[anisotropic Eliashberg theory in r2SCAN] ScHf₃ [Cmcm]: Tc within anisotropic Migdal-Eliashberg theory at the r2SCAN level = 0.0 K